Crystal	Space group	Case	measured	Functional	Remark	Result
ZrNi2Zn3	P6/mmm, no. 191	Zr(Zn)^{0} center, 36-atom simulation cell, with respect to the elemental phases	-	PBEsol	doubtful: the cell, or its vacuum, may be too small for this result	defect formation energy -0.32 eV
InGaZnO4	R3m, no. 160	Ir(Ga) center, 1 out of 4	-	PBEsol	-	net spin moment of the cell 2.031 μB
ScSbO4	C2/c, no. 15	V(Sb)^{0} center, calculated in a cell of 24 atoms	-	r²SCAN	-	mean outward shift of the defect site's first shell of neighbours 0.268 Å; largest shift of a host atom 0.479 Å
ZnO (11-20)	R3m, no. 160	film thickness 9.7 Å	bulk ZnO (P63mc): band gap = 3.3 eV (298 K)	r²SCAN	doubtful: the cell isn't fully relaxed	theoretical band gap 1.63 eV
Y2Sc4P2As3Sb	Cm, no. 8	-	-	r²SCAN-L	doubtful: it includes the strain energy of another functional's geometry	energy of mixing from Sc6P2As3Sb and Y6P2As3Sb in the C2/m structure 27.59 meV/atom
Pt2AuAg8 (001)	C2/m, no. 12	film thickness 12.2 Å	-	HSEsol	-	work function 4.46 eV
L12 DyAl3	-	-	-	r²SCAN	-	theoretical band gap 0.00 eV
Sc4PtCu2Ga (10-10)	R-3m, no. 166	film thickness 6.6 Å	-	PBEsol	-	surface energy 1.60 J/m²
Y3Ru2Zn	P4/mmm, no. 123	-	-	PET-MAD-S 1.6 (machine-learned potential)	-	energy of formation -0.42 eV per atom
NbW3S7Se	Cm, no. 8	V(S)^{0} center (site 6 of 7), calculated in a cell of 24 atoms	-	rVV10	-	density of states within about 0.4 eV of the Fermi level 0.206 states/eV per atom
RhPtGe2	Pmn21, no. 31	-	-	PET-OMat-S (machine-learned potential)	-	lowest optical phonon at the zone centre (negative if imaginary) 68.22 cm⁻¹
Ti6CoSe2 (10-10)	P-62m, no. 189	film thickness 5.9 Å	-	vdW-DF3-opt2	-	density of states within about 0.2 eV of the Fermi level 1.420 states/eV per atom
Mg3RhAl3Si2 (10-10)	P-62m, no. 189	film thickness 11.6 Å	-	PBEsol	-	surface energy 1.07 J/m²
Mg2NiAg	Fm-3m	(110) surface, 4.5 Å film	-	HSE06	-	work function 3.51 eV
Au2CuSnTe4	I-42m, no. 121	-	-	r²SCAN	-	density of states within about 0.4 eV of the Fermi level 0.392 states/eV per atom
AuAg5	P-62m, no. 189	Pd(Ag) center (next to 9 Ag and 3 Au), 1 out of 30	-	HSE06	doubtful	substitution energy -0.46 eV
ω-Ti	-	Zr(Ti) center (14-fold site), 1 out of 36	-	rev-vdW-DF2	doubtful: it includes the strain energy of another functional's geometry	substitution energy 0.22 eV
Sc4In3AlN8	R3m, no. 160	-	-	HSE06	doubtful: it includes the strain energy of another functional's geometry	energy of formation -1.08 eV per atom
GaAlBN3	Cc, no. 9	V(B)^{0} center, 36-atom simulation cell, with respect to the elemental phases	-	r²SCAN	doubtful: the cell, or its vacuum, may be too small for this result	defect formation energy 7.67 eV
4Hc-TaSe2	-	-	-	rVV10	-	density of states within about 0.4 eV of the Fermi level 0.689 states/eV per atom
Ti4CN3 (010)	P2/c, no. 13	film thickness 12.0 Å	-	PBEsol	-	surface energy 3.01 J/m²
InBiS	-	two-dimensional crystal	-	PBEsol+D3(BJ)	-	electron affinity 3.45 eV
Ti6Ga2As (10-10)	P-62m, no. 189	film thickness 6.0 Å	-	PBEsol	-	theoretical band gap 0.00 eV
Cu2SiSe4 (101)	I-42m, no. 121	film thickness 18.9 Å	-	HSE06	-	work function 5.86 eV